Sc3AsP (Pmmn); DFT-r2SCAN; Sc 3d partial density of states at the Fermi level per eV per Sc atom: 0.79; As 4s partial density of states at the Fermi level per eV per As atom: 0.004; As 4p partial density of states at the Fermi level per eV per As atom: 0.047; P 3p partial density of states at the Fermi level per eV per P atom: 0.049
La2Zn2Ge3 (Cmcm); DFT-r2SCAN; EFG Vzz (Zn): 2.74 ×10²¹ V/m²; EFG asymmetry parameter η at the Zn site: 0.89; Zn quadrupolar coupling constant CQ (absolute value): 8.07 MHz; highest-frequency Zn NQR line: 2.18 MHz
ordered Cs1.5RbK0.5As (P3m1); r2SCAN+rVV10; average QTAIM charge of Cs: 0.61 e; average QTAIM charge of Rb: 0.66 e; average QTAIM charge of K: 0.72 e; average QTAIM charge of As: -1.93 e
ordered Cs0.4Li0.6Br (C2/m); r2SCAN+rVV10; cell volume per atom: 30.4 A^3/atom